Formula; Space group; System; Functional; Remark; Result
Si-substituted ZrO2 with the tetragonal P42/nmc structure and an Si cation fraction of 6.25%; -; clamped to the polar phase's (001) plane at -2% biaxial strain, in its own lowest orientation, one quasi-random Zr30Si2O64 cell; r²SCAN+rVV10; not checked against measurements; "min(apc, bpc, cpc) 4.948 Å; intermediate pseudocubic lattice parameter 5.107 Å; length of the longest pseudocubic cell edge 5.200 Å"
Si2CN4; Aea2, orthorhombic; As dopant on a C site; DD-RSH-CAM; this charge state isn't settled; "distance between As and its nearest neighbor N in the +1 charge state 1.70 Å; distance of the As atom from the lattice site, charge +1 1.19 Å; distance between As and its nearest neighbor N in the 0 charge state 1.65 Å; distance of the As atom from the lattice site, charge 0 0.68 Å; distance between As and its nearest neighbor N in the -1 charge state 1.69 Å; distance of the As atom from the lattice site, charge -1 0.78 Å"
a shorted capacitor of polar (Pca21) Hf0.5Zr0.5O2 (001) between W(110) electrodes; -; 8 cation planes thick, ordered alloy, bcc W strained to fit the film, abrupt single-domain model, polarization counted from cubic fluorite, with 1/2 O removed for each outermost cation at its top interface, polarized toward the top interface; PBEsol with a finer k-mesh on r²SCAN+rVV10 geometries; "not checked against measurements; includes any change in the interface's reconstruction"; relative formation energy ΔEf (stoichiometric interface as zero, O2 reservoir at 0 K, uncorrected) 4.52 eV per O removed
thermally activated ALD of Ir on the (211) face of iridium by dosing bis(ethene)(cyclopentadienyl)iridium and then HCOOH; -; doses: 10 Pa for 2 s then 100 Pa for 10 s, with 5 s purges; a mean-field microkinetic model on rev-vdW-DF2 (worse than guessing on published processes); "this model missed its lab check; every site acts as a step edge in the model; the precursor already loosens a ligand as it lands; the model has no sink for the precursor's carbon, so any that stays limits growth; no growth of Ir, with solid C favoured; that may be false, as this functional puts deposition too far uphill; not yet steady"; "net Ir deposition per ALD cycle at 100 °C 0.014 atoms/nm²; net Ir deposition per ALD cycle at 200 °C 0.00 atoms/nm²"
TiC; Fm-3m, cubic; randomly distributed O_C substitutional defects, 5.8 per 100 lattice sites, or 12% of the C sites; PBEsol; -; density of states at the Fermi level 0.21 states/(eV atom)
gas-phase reaction H2O + SiH(OSiH3)3 → H2 + Si(OH)(OSiH3)3; -; "second reactant: a molecular model of a hydride; surface modeled: silica"; ωB97X-D3(BJ); -; "entropy change from separated reactants to the transition state on the singlet potential energy surface at 298 K and 1 bar -158.2 J/(mol K); ΔE_ZPE (singlet TS minus separated reactants) -1.4 kJ mol⁻¹"
isomerization of cyclic CCCHCHCH(ads) to CHCHCHCC(ads) over Ni/Si-terminated NiSi (111); -; -; optB88-vdW//rev-vdW-DF2; not checked against measurements; energy of reaction with all species adsorbed separately 0.69 eV
one carbon atom introduced into the amorphous TiSi structure; -; in one cell, at the highest saddle of the easiest endless path, with nearby atoms Si 1.87, Si 1.93, Ti 2.01, Ti 2.05, Ti 2.39 Å away, without zero-point energy; RPBE on rescaled r²SCAN geometries; "not checked against measurements; for H in metallic glasses such barriers are mostly above the measured ones; a learned potential made the glass"; "activation energy of permeation (per atom, from diamond) 1.30 eV; energy barrier to diffusion E_diff 2.12 eV"
Al(C2H5)3* → Al(C2H5)2* + C2H5* on O-precovered, Al-terminated RuAl(100) (15.8 O/nm²); -; 1.07 nm² cell; optB88-vdW//rev-vdW-DF2; "the same calculation in rev-vdW-DF2 missed its lab check on clean surfaces' barriers; the surface itself rearranges; may include a further rebuilding of the surface; it binds differently on the clean surface"; coverage-induced shift of the transition-state energy from its clean-surface value, both relative to the gas phase -1.21 eV
Rh surface vacancy on Rh/Si-terminated B20-RhSi(100); -; ideal cut, lowest-energy termination; r2SCAN; not checked against measurements; "Vineyard attempt frequency (along the faster of two perpendicular surface axes) 31 THz; magnitude of the saddle's imaginary frequency (along the faster of two perpendicular surface axes) 3.3 THz"
reaction step Ta(CH3O)2(NH)(ad) → Ta(CH3OH)(CH3O)N(ad) over ε-TaN(10-11) with nitrogen termination; -; -; harmonic transition-state theory on rev-vdW-DF2; this method missed its lab check on barriers; "log10 of the forward rate constant in s⁻¹ at 200 °C -5.3; log10 of the forward rate constant in s⁻¹ at 300 °C -2.2; log10 of the forward rate constant in s⁻¹ at 400 °C 0.0; log₁₀ of the backward rate constant kb (s⁻¹) at 300 °C 10.0"
beta-Si3N4; -; Si-on-N antisite defect, charge 0, spin 1/2, on the N site with 3 Si at a mean 1.73 Å, about C3h symmetry, nucleus: N with 3 Si at 1.76 Å, 2.83 Å from the atom with the most spin, mean of 2 alike; HSE06; this charge is never the stable one; "isotropic part of the nitrogen-14 hyperfine tensor 22.1 MHz; nitrogen-14 anisotropic hyperfine parameter (A∥ − a)/2 4.54 MHz; ¹⁴N NQCC -2.22 MHz; ηQ 0.00; atomic spin population (Voronoi partitioning) 0.097 electrons; local s-channel spin population (PAW-sphere projection) 0.008 electrons"
gas-phase dissociative electron attachment e⁻ + SiH2(OSiMe3) → SiH2⁻ + OSiMe3; -; -; ωB97M-V//ωB97X-D3(BJ); not checked against measurements; 0 K thermochemical threshold energy 3.38 eV
amorphous HfO2 with 6.7 OH per nm²; -; reaction O-H* + Hf(NMe2)4 → O-Hf(NMe2)3* + HNMe2 (Hf(NMe2)4 = tetrakis(dimethylamido)hafnium), 1.19 nm² cell, gas at 10 Pa; transition-state theory on optB88-vdW//r²SCAN+rVV10; "r2SCAN+rVV10 missed its lab check on sticking probabilities; a lower path may exist; includes a rearrangement of the surface; one patch of a glass that a learned potential made; with estimated vibrations"; "log10 of the net rate per site in s⁻¹ at 150 °C, ignoring competing reactions 4.1; log10 of the net rate per site in s⁻¹ at 250 °C, ignoring competing reactions 4.1; log10 of the net rate per site in s⁻¹ at 350 °C, ignoring competing reactions 4.0; log10 of the net rate per site in s⁻¹ at 450 °C, ignoring competing reactions 4.0"
decomposition of chemisorbed or physisorbed Al(CH3)2ClF to surface-bound Al(CH3)2F and Cl on Al/Rh-terminated RhAl(110); -; -; harmonic transition-state theory on rev-vdW-DF2; this method missed its lab check on barriers; "log10 of the forward rate constant in s⁻¹ at 200 °C 8.7; log10 of the forward rate constant in s⁻¹ at 300 °C 9.5; log10 of the forward rate constant in s⁻¹ at 400 °C 10.0; log10 of the reverse rate coefficient in s⁻¹ per surface site at 300 °C, for unit coverages of the reacting species 7.1"
CN adsorbed on Hf/N-terminated HfN(100); -; 1.03 nm² cell; optB88-vdW//rev-vdW-DF2; "not checked against measurements; lies above a mixture of thinner and denser layers in rev-vdW-DF2"; adlayer formation energy per adsorbate at 9.7 nm⁻², from CH4(g), NH3(g) and H2(g) 2.14 eV